| Formula | Space group | Case | Method | Remark | Nearest-neighbour B–Sc distance, charge state -3 [Å] | Boron displacement from the lattice site in the -3 charge state [Å] |
|---|---|---|---|---|---|---|
| cubic Sc2O3 | Ia-3 | B on O's site | HSE06 hybrid DFT | this charge state isn't settled | 2.11 | 0.31 |